Computed values

ωB97M-V//PBE0-D3(BJ) run on the gas-phase reaction Hf(NHMe)(OMe)3 → HfH(OMe)3 + HN=CH2 (remark: not checked against measurements; the saddle lies below the separated products) finished: ΔH‡_298K for a single step = 176.3 kJ mol⁻¹, Gibbs free energy of activation at 298 K and 1 bar (one step) = 185 kJ mol⁻¹, Gibbs free energy of activation at 500 K and 1 bar (one step) = 188 kJ mol⁻¹, Gibbs free energy of activation at 700 K and 1 bar (one step) = 191 kJ mol⁻¹
one-shot HSE06 on r²SCAN+rVV10 orbitals and geometries run on a free-standing (111) film of 5 cation layers cut from cubic P-43m HfO2, at -3% biaxial strain, bare, held to its symmetry (remark: not checked against measurements; keeps its phase only while its symmetry is held) finished: specific surface energy (mean of both faces, relative to the equally strained crystal) = 0.84 J/m^2, excess energy over the strain-free bulk monoclinic polymorph (P21/c) = 450.0 meV per cation
r²SCAN+rVV10 run on fluorinated α-Al2O3(0001), with 15.3 F per nm², reaction Al(hfac)2* + F* → Al vacancy + AlF(hfac)2(g) at a top Al atom (originally bonded to 3 O and 3 F), 1.37 nm² cell (remark: not checked against measurements) finished: etch product desorption energy = 1.88 eV
r²SCAN+rVV10 run on borosilicate glass with a 4:15 molar ratio of boron to silicon (model composition Si30B8O72), one H2 molecule, at one cell's bottleneck, in a ring of 8 Si and 8 O atoms, centred 2.09 Å from the nearest atom of the undisturbed glass, closest contact H to O 2.41 Å, at the transition state (remark: the glass is a bond-switching model) finished: highest harmonic vibrational wavenumber of the guest in the rigid glass = 4420 cm^-1, harmonic wavenumber ν̃ of the 2nd highest guest mode in a rigid glass matrix = 690 cm^-1, harmonic vibrational frequency of the guest's 3rd highest mode with the glass atoms frozen = 470 cm^-1, 4th highest guest harmonic frequency in the frozen-host approximation = 290 cm^-1, 5th highest guest harmonic frequency in the frozen-host approximation = 200 cm^-1